First-principles data

| Formula | System | Theory | Remark | Change in ionisation energy from the bare film (from the bulk band edge, mean of both faces) [eV] |
|---|---|---|---|---|
| a free-standing (111) film of 5 cation layers cut from polar orthorhombic (Pca21) HfO2 | polar axis c, with 6 H2O taken up on each face per 45 Å² cell | one-shot HSE06 on r2SCAN+rVV10 orbitals and geometries | not checked against measurements; some molecules are loosely bound and turn easily; sensitive to the arrangement of H | -0.96 |
| freestanding (110)-oriented Hf0.5Zr0.5O2 thin film 8 cation layers thick, cut from the ferroelectric orthorhombic Pca2_1 phase | polar axis along c, alternating Hf and Zr planes, 3 HCl adsorbed per 37 Å² surface cell on each side | one-shot HSE06 on r2SCAN+rVV10 orbitals and geometries | not checked against measurements; sensitive to the arrangement of H | 2.52 |
| isolated TiO2(101) slab of 4 cation layers cleaved from bulk anatase (I41/amd) | 2×1 supercell, 1 NH3 adsorbed on each surface per 39 Å² cell | one-shot HSE06 on r2SCAN+rVV10 orbitals and geometries | not checked against measurements; sensitive to the arrangement of H | -1.97 |
| m-ZrO2 (010) slab in vacuum (P21/c, 6 cation layers) | adsorbate density 2 H2O/27 Å² on each face | one-shot HSE06 on r2SCAN+rVV10 orbitals and geometries | not checked against measurements; sensitive to the arrangement of H | -2.29 |